| Compound | Symmetry | System | Method | Remark | Result |
|---|---|---|---|---|---|
| Ag12 Mo4 O17 | P-4, #81 | - | r²SCAN+U | - | crystal density 6.42 g/cm3; formation energy ΔE_cp relative to the most competing phases 67 meV atom⁻¹ |
| rhodium(III) phosphate (RhPO4) | Pnma, #62 | (0 1 0) surface plane | DFT (r2SCAN) | - | surface energy γ 1.50 J/m^2 |
| Ga1 La2 Pd1 | Pmmn, #59 | - | DFT (r2SCAN) | - | cell volume per atom 26.8 Å³/atom |
| Sr2(CO3)(OH)2 | Cmcm, #63 | (0 0 1) surface plane | r²SCAN+rVV10 | - | ionisation energy I at the semilocal level 4.15 eV; electron affinity at the semilocal level 0.30 eV |
| Ca2 O5 Pd3 | P42/nmc, #137 | - | DFT (r2SCAN) | - | magnetization M 0.00 μB per atom |
| B6 Nd2 Re3 | C2/c, #15 | (1 1 -2) surface plane | DFT (r2SCAN) | - | surface energy γ 2.06 J/m^2 |
| Bi1 O4 Sc1 | P2/c, #13 | - | DFT (r2SCAN) | - | magnetization M 0.00 μB per atom |
| Pd3 S1 | Cmcm, #63 | (1 1 2) surface plane | RPBE | on (112), next to Pd | RPBE energy barrier for dissociative chemisorption of O2(g) 0.34 eV; RPBE activation energy for O2* dissociation 0.90 eV; RPBE energy of the O2 dissociation transition state relative to the gas-phase molecule and clean surface 0.34 eV; RPBE energy of O2 fragments coadsorbed on neighboring sites -0.91 eV |
| Sc35GeN32 | P4mm | - | DFT (r2SCAN) | - | calculated VBM–CBM gap 0.00 eV |
| O13 Si3 Sr4 Zn3 | P-43n, #218 | - | DFT (r2SCAN) | - | cell volume per atom 16.5 Å³/atom |
| InGa3S5 | C2 | - | r²SCAN+rVV10 | - | calculated minimum direct band gap 2.43 eV |
| Be3PON3 | Cmc21 | - | r²SCAN+rVV10 | - | magnetization M 0.00 μB per atom |
| Al2 As2 Ca3 P2 | C2/c, #15 | - | DFT (r2SCAN) | - | magnetization M 0.00 μB per atom |
| Li2Sc2W3TeO16 | P2 | - | DFT (r2SCAN) | - | rigidity modulus 52 GPa; Young's modulus 136 GPa |
| Ag2 P5 Rb13 | P63/mmc, #194 | - | hybrid DFT (HSE06) | - | calculated VBM–CBM gap 0.74 eV |
| Ba1 Pb1 S2 | C2/c, #15 | - | a search for surface states (r²SCAN+rVV10) | - | calculated extent of unoccupied surface states into the band gap 0.02 eV; calculated energy by which filled surface states extend into the bandgap 0.02 eV; calculated part of the energy gap E_g taken up by surface states 0.03 eV |
| Al4 Ga2 Se12 Zn3 | C2, #5 | - | hybrid DFT (HSE06) | - | calculated VBM–CBM gap 2.79 eV |
| BeSn3O7 | P63 | - | DFT (r2SCAN) | - | crystal density 6.26 g/cm3; crystal binding energy relative to isolated atoms 5.00 eV atom⁻¹ |
| Na1 S3 Y2 | P-3m1, #164 | - | DFT (PBEsol) | - | bulk elastic modulus 60 GPa |
| Li2 Pt1 Sb1 | F-43m, #216 | (1 1 0) surface plane | r²SCAN+rVV10 | - | work function Φ 4.14 eV |
| ordered BiHf2.5Ti8.5O24 | P2, #3 | - | hybrid DFT (HSE06) | - | calculated VBM–CBM gap 2.25 eV |
| As15 Ga17 | I-43m, #217 | (1 1 0) surface plane | r²SCAN+rVV10 | - | surface energy γ 0.79 J/m^2 |
| Al16 In15 Sb31 Tc1 Te1 | Cm, #8 | - | r²SCAN+rVV10 | - | ΔE_f -0.17 eV atom⁻¹ |
| Li10 Mg4 O9 | P42/nmc, #137 | (3 0 1) surface plane | DFT (r2SCAN) | on (301), nearest to Li and O | r2SCAN H2(g) dissociative chemisorption barrier 0.25 eV; activation barrier E_a for H2(ads) dissociation calculated with the r2SCAN functional 0.33 eV; r²SCAN transition state energy for dissociative chemisorption of H2 0.25 eV |